Calculated properties

Within BEEF-vdW, NdZnAl [P-62m] is found to have a density of states N(E) averaged over approximately EF ± 0.2 eV of 1.350 states/eV per atom, a spin polarization near the Fermi level of 62.45 % and a maximum local spin moment of 3.266 Bohr magnetons. ThSi2-type uranium disilicide was studied in LAK, where its density of states N(E) averaged over approximately EF ± 0.2 eV equals 1.479 states/eV per atom. Within r2SCAN+SOC, TiMo2Al2 [P4/mbm] is found to have a density of states N(E) averaged over approximately EF ± 0.2 eV of 0.315 states/eV per atom. Within GGA-PBEsol, PtSn4 [Ccce] (-0.5% uniaxial strain along [100]) is found to have a density of states N(E) averaged over approximately EF ± 0.2 eV of 0.317 states/eV per atom, a strain energy of 0.241 meV atom⁻¹ and a uniaxial tensile stress (negative in compression) of -0.554 GPa. Within HSE, RhNi4Al5 [P3m1] (at 2 GPa) is found to have a density of states N(E) averaged over approximately EF ± 0.2 eV of 0.359 states/eV per atom. Within mBEEF, MgHf3Ir2NiIn2 [Amm2] is found to have a density of states N(E) averaged over approximately EF ± 0.2 eV of 0.558 states/eV per atom. InMgSb [R3m] (-3.6% biaxial strain in the (0001) plane, other dimensions held) was studied in r²SCAN, where its density of states N(E) averaged over approximately EF ± 0.2 eV equals 0.293 states/eV per atom, its strain energy equals 22.27 meV atom⁻¹ and its mean in-plane stress σ∥ (positive = tensile) equals -3.939 GPa. Ti2NbSb [Ama2] (-0.75% biaxial strain in the (001) plane) was studied in HSE, where its density of states N(E) averaged over approximately EF ± 0.2 eV equals 0.843 states/eV per atom. Mn2IrCo2PdGa2 [P-4m2] (+2.4% biaxial strain in the (001) plane, other dimensions held) was studied in BEEF-vdW, where its density of states N(E) averaged over approximately EF ± 0.2 eV equals 0.348 states/eV per atom, its spin polarization near the Fermi level equals 53.62 % and its maximum local spin moment equals 3.389 Bohr magnetons. CaAg6Ge2 [P4/mmm] was studied in r2SCAN+SOC, where its density of states N(E) averaged over approximately EF ± 0.2 eV equals 0.248 states/eV per atom. Within GGA-PBEsol, Ba2TiTaO6 [Fm-3m] is found to have a density of states N(E) averaged over approximately EF ± 0.2 eV of 0.208 states/eV per atom, a GH of 107.6 GPa, a polycrystalline Young's modulus (Hill) of 269.4 GPa, a Poisson's ratio (Hill) of 0.252, a polycrystalline longitudinal elastic wave velocity vl of 6.527 km s⁻¹ and a speed of sound (shear waves, polycrystal) of 3.758 km s⁻¹. Within rSCAN, Sc4BiTeSeS [P2/m] is found to have a density of states N(E) averaged over approximately EF ± 0.2 eV of 0.491 states/eV per atom. Within SCAN+rVV10, niobium disulfide [R-3m] (-3% uniaxial strain along [11-20]) is found to have a density of states N(E) averaged over approximately EF ± 0.2 eV of 0.547 states/eV per atom and an average Fermi velocity of 4.797 10⁵ m/s. NiRu7 [P-6m2] (-1.5% biaxial strain in the (10-10) plane, other dimensions held) was studied in LDA, where its density of states N(E) averaged over approximately EF ± 0.2 eV equals 1.079 states/eV per atom. Within rev-vdW-DF2, strontium copper oxychloride [I4/mmm] is found to have a density of states N(E) averaged over approximately EF ± 0.2 eV of 0.124 states/eV per atom. Ti2ZrSe2Te4 [P3m1] (-0.8% biaxial strain in the (0001) plane) was studied in r2SCAN+rVV10, where its density of states N(E) averaged over approximately EF ± 0.2 eV equals 0.473 states/eV per atom, its strain energy equals 1.180 meV atom⁻¹ and its mean in-plane stress σ∥ (positive = tensile) equals -0.885 GPa. Within OFR2, HfZrW2C4 [P2/m] is found to have a density of states N(E) averaged over approximately EF ± 0.2 eV of 0.278 states/eV per atom. Within HSE, Pt5Co2Sn [I4/mmm] is found to have a density of states N(E) averaged over approximately EF ± 0.2 eV of 0.300 states/eV per atom, a spin polarization near the Fermi level of 23.89 % and a maximum local spin moment of 2.414 Bohr magnetons. Ga2B2N3P [P3m1] was studied in HSE, where its density of states N(E) averaged over approximately EF ± 0.2 eV equals 0.117 states/eV per atom. Within vdW-DF-C09, Lu3RhO [R-3c] is found to have a density of states N(E) averaged over approximately EF ± 0.2 eV of 0.869 states/eV per atom. Within GGA-PBEsol, MgCo2Zn3Si2 [P3m1] is found to have a density of states N(E) averaged over approximately EF ± 0.2 eV of 0.256 states/eV per atom. Cr2Mn3Al [P4/mmm] (at 10 GPa) was studied in SCAN, where its density of states N(E) averaged over approximately EF ± 0.2 eV equals 0.462 states/eV per atom. Within optB88-vdW, MnFeGe [Pmmn] (+2.4% biaxial strain in the (001) plane) is found to have a density of states N(E) averaged over approximately EF ± 0.2 eV of 0.580 states/eV per atom, a spin polarization near the Fermi level of -43.65 % and a maximum local spin moment of 2.848 Bohr magnetons. Within HSE, CaNiSi3 [Cmmm] is found to have a density of states N(E) averaged over approximately EF ± 0.2 eV of 0.231 states/eV per atom.